Computed values

With DFT-PBEsol, we obtain for As(Sn) in hexagonal Ti₃Sn (1 of 6 replaced) an energy of substitution of -0.5 eV. Calculations on Se(I) (site 3 of 3) in LuSbI₆ in C2 (1 of 24 replaced) with vdW-DF-cx (remark: doubtful: it includes the strain energy of another functional's geometry) yield an energy of substitution of 1.9 eV. With DFT-r2SCAN, we obtain for Se(Ge) (site 1 of 2) in germanium in P4₃2₁2 (1 of 48 replaced) an energy of substitution of 1.0 eV. With vdW-DF-cx, we obtain for Ge(Pt) in L10 NiPt in P4/mmm (1 of 16 replaced) (remark: doubtful: it includes the strain energy of another functional's geometry) an energy of substitution of -0.7 eV. With mBEEF, we obtain for Re(Co) in Co₃Si in P6₃/mmc (1 of 18 replaced) (remark: doubtful: it includes the strain energy of another functional's geometry) an energy of substitution of 0.7 eV. With DFT-PBEsol, we obtain for Pd substituting for Cu (8-fold site) in Sr5Cu3 in Fmmm (1 in 12) an energy of substitution of -1.3 eV. With DFT-PBEsol, we obtain for Ag substituting for Ir (next to 12 Ir) in NbIr7 in Fm-3m (1 in 28) (remark: doubtful) an energy of substitution of 1.1 eV. Calculations on Ag(Ta) (site 1 of 2) in 4Hc-tantalum diselenide (1 of 12 replaced) with DFT-r2SCAN (remark: doubtful: it includes the strain energy of another functional's geometry) yield an energy of substitution of 3.7 eV. Calculations on Bi(P) (site 3 of 5) in ordered NbAs₀.₁₂₅P₀.₈₇₅ in Amm2 (1 of 14 replaced) with DFT-HSE06 yield an energy of substitution of 4.0 eV. Calculations on Si(Sb) in Ca₃InNSb₂ in Immm (1 of 10 replaced) with r2SCAN+SOC (remark: doubtful: it includes the strain energy of another functional's geometry) yield an energy of substitution of 2.1 eV. Calculations on Hg(Al) (next to 2 N) in Ga₃Al₂N₂As₃ in Cm (1 of 8 replaced) with PET-OMAD-S+D3(BJ) (machine-learned potential) yield an energy of substitution of 2.2 eV. Calculations on Ir(Co) in Nb₃Co in Pm3̄n (1 of 8 replaced) with DFT-r2SCAN yield an energy of substitution of -1.9 eV. Calculations on Ge substituting for As in BaTaRuAs2 in I-4m2 (1 in 10) with DFT-PBEsol yield an energy of substitution of 0.6 eV. Calculations on Bi(Se) (next to 2 Pt and 1 Sn) in SnPtSe₄ in C2/m (1 of 24 replaced) with r2SCAN+D3(BJ) yield an energy of substitution of 1.1 eV. With DFT-PBEsol, we obtain for Ti(In) in blue gold (AuIn₂) (1 of 16 replaced) (remark: doubtful) an energy of substitution of 0.4 eV. Calculations on Ni(Ag) in Pt₆AgIn in P4/mmm (1 of 4 replaced) with SevenNet-0 (machine-learned potential) yield an energy of substitution of -0.3 eV. Calculations on Ga substituting for In (site 2 of 5) in In5AlPSb5 in P1 (1 in 20) with DFT-HSE06 yield an energy of substitution of 0.2 eV. With DFT-PBEsol, we obtain for In(Hg) in CsCl-type CaHg (1 of 16 replaced) an energy of substitution of 0.2 eV. With DFT (LDA), we obtain for Ge(Ga) (site 2 of 8) in ordered GaP₀.₆₂₅As₀.₃₇₅ in P3m1 (1 of 24 replaced) (remark: doubtful: it includes the strain energy of another functional's geometry) an energy of substitution of 1.4 eV. With PET-OMat-S (machine-learned potential), we obtain for Re(Ge) in CuAl2-type iron digermanide (1 of 16 replaced) an energy of substitution of 1.4 eV. With MS0, we obtain for Co(Pd) in BaLaPd₂Ga₂ in P3̄m1 (1 of 8 replaced) (remark: doubtful: it includes the strain energy of another functional's geometry) an energy of substitution of 1.7 eV. Calculations on Nb substituting for Mo in ZnMoO4 in P21/c (1 in 4) with DFT-PBEsol yield an energy of substitution of 0.7 eV. With DFT-r2SCAN, we obtain for Sc(Zn) in zinc silicate in I4̄2d (1 of 8 replaced) an energy of substitution of -2.5 eV. With DFT-HSE06, we obtain for Bi(Sn) in Pb₃SnS₄ in Pm (1 of 4 replaced) (remark: doubtful: it includes the strain energy of another functional's geometry) an energy of substitution of 0.9 eV. Calculations on Cd(Nb) in niobium tetratelluride in C2/c (1 of 6 replaced) with DFT-r2SCAN (remark: doubtful) yield an energy of substitution of 2.3 eV. Calculations on Se(S) (3-fold site) in a sheet of scandium(III) sulfide (1 of 21 replaced) with DFT (LDA) (remark: doubtful: it includes the strain energy of another functional's geometry) yield an energy of substitution of 0.6 eV. With r2SCAN+rVV10, we obtain for Ag substituting for Cu (site 1 of 2) in RhCu3 in I4/mmm (1 in 24) an energy of substitution of 0.6 eV. Calculations on In(Ag) (7-fold site) in LaAg₈Te₆ in R3̄ (1 of 16 replaced) with DFT-PBEsol yield an energy of substitution of -0.4 eV. With MS0, we obtain for Sc(Ti) in D019 trititanium aluminide (1 of 18 replaced) (remark: doubtful: it includes the strain energy of another functional's geometry) an energy of substitution of 0.6 eV. With DFT-HSE06, we obtain for Au(Ag) (next to 10 Ag and 2 Pd) in Pd₂Ag₇ in P3̄1m (1 of 21 replaced) (remark: doubtful: it includes the strain energy of another functional's geometry) an energy of substitution of -0.2 eV. With MACE-MPA-0 (machine-learned potential), we obtain for P(Ge) (site 2 of 7) in ordered Sn₀.₁₈₇₅Ge₀.₄₃₇₅Si₀.₃₇₅ in Cm (1 of 14 replaced) an energy of substitution of -0.2 eV. With DFT-PBEsol, we obtain for Ba(K) in KCdCO₃F in P6̄c2 (1 of 6 replaced) an energy of substitution of -1.1 eV.